DFT results

When the aqueous-phase reaction between NH3 and Si(OH)3(NHSiH3) forming SiH3(NH2) and Si(OH)3(NH2) (in pure water, 1 M undissociated molecules, continuum solvation only) is calculated with DLPNO-CCSD(T)/CBS//B3LYP-D4 plus ωB97M-V/SMD solvation (remark: checked against only a few measurements), the Gibbs energy of reaction at 25 °C is 8.5 kJ/mol. When the aqueous reaction H2O2 + GeF(OH)2(SiH3) → H2O + GeF(OH)2(OSiH3) (undissociated molecules at 1 mol/L in pure water, no explicit solvent) is calculated with LC-ωPBE-D3(BJ)/SMD//B3LYP-D4 (remark: checked against only a few measurements), the Gibbs energy of reaction at 25 °C is -428.2 kJ/mol. When the aqueous-phase reaction between HF and Si(OH)2(NHSiH3)(CH2SiH3) forming SiH3(NH2) and SiF(OH)2(CH2SiH3) (in pure water, 1 M undissociated molecules, continuum solvation only) is calculated with LC-ωPBE-D3(BJ)/SMD//B3LYP-D4 (remark: checked against only a few measurements; the continuum hydrates HF too weakly), the Gibbs energy of reaction at 25 °C is -70.3 kJ/mol. When the aqueous reaction HF + H16Si10 (SMILES [SiH2]1[SiH]2[SiH2][SiH]3[SiH2][SiH]1[SiH2][SiH]([SiH2]2)[SiH2]3) → H17FSi10 (SMILES F[SiH]1[SiH2][SiH]2[SiH2][SiH]([SiH3])[SiH2][SiH]([SiH2]1)[SiH2]2) (undissociated molecules at 1 mol/L in pure water, no explicit solvent) is calculated with DLPNO-CCSD(T)/CBS//B3LYP-D4 plus ωB97M-V/SMD solvation (remark: checked against only a few measurements; the continuum hydrates HF too weakly), the Gibbs energy of reaction at 25 °C is -46.2 kJ/mol. We ran r²SCAN-D4/SMD//B3LYP-D4 on the solution-phase process HCl + [Ga(OH)3(NH2)]⁻ → NH3 + [GaCl(OH)3]⁻ (solvent: water) (in pure water, 1 M undissociated molecules, continuum solvation only) (remark: checked against only a few measurements) and found that its Gibbs energy of reaction at 25 °C is -129.1 kJ/mol. When the aqueous-phase reaction between SiH2(CH3)(SiH2OH) and H2O2 forming SiH2(CH3)(OSiH2OH) and H2O (in pure water, 1 M undissociated molecules, continuum solvation only) is calculated with PBE0-D3(BJ)/SMD//B3LYP-D4 (remark: checked against only a few measurements), the Gibbs energy of reaction at 25 °C is -522.7 kJ/mol. We ran ωB97M-V/SMD//B3LYP-D4 on the aqueous reaction HF + Ge(SiH3)4 → GeF(SiH3)3 + SiH4 (undissociated molecules at 1 mol/L in pure water, no explicit solvent) (remark: checked against only a few measurements; the continuum hydrates HF too weakly) and found that its Gibbs energy of reaction at 25 °C is -15.7 kJ/mol and its electronic energy of reaction is -3.6 kJ/mol. When the reaction of Si(OH)3(CH2Si(OH)3) with H2O in water to yield Si(OH)3(CH3) and Si(OH)4 (in pure water, 1 M undissociated molecules, continuum solvation only) is calculated with r²SCAN-D4/SMD//B3LYP-D4 (remark: checked against only a few measurements), the Gibbs energy of reaction at 25 °C is -96.4 kJ/mol.